{"compound": "slab model of the orthorhombic Pca21 Hf0.5Zr0.5O2 (100) surface (free-standing, 6 cation layers)", "system": "polar c axis, alternate Hf and Zr layers, 1 × 2 in-plane cell, bare surfaces, 2 Dy-for-Hf substitution and 1 O vacancy per 51 Å² cell, dopants in the next-to-outermost cation plane at the face that had the lower vacuum level before doping", "method": "r²SCAN+rVV10", "remark": "this method missed its lab check; the doped film is only metastable; the doped film is only metastable with the dopants in the middle; includes a rearrangement of a face with the dopants in the middle", "E_seg of Dy from mid-film, negative = favorable [eV per Dy]": -0.067}
{"compound": "B-doped InP (F-43m, 6.1×10²⁰ cm⁻³, 3.12% of In sites substituted)", "system": "neutral dopant repeated periodically, cell clamped at the dopant-free r2SCAN+rVV10 lattice, SO coupling ignored", "method": "LAK on r²SCAN geometries", "remark": "not checked against measurements", "number of itinerant carriers in the host bands per dopant": 0.00}